When monoclinic Cu2MgSiSeTe3 (Cm) is calculated with MACE-MPA-0 (machine-learned potential), the bulk elastic modulus is 48 GPa.
When orthorhombic Al3GaN3P (Amm2) (at 5 GPa) is calculated with DFT (r2SCAN), the cell length a is 3.264 Å, the b-axis lattice constant is 6.638 Å, the cell length c is 9.127 Å, the ρ_calc is 3.757 g cm⁻³, the average nearest-neighbor distance is 1.964 Å and the minimum first-shell distance around N is 1.918 Å.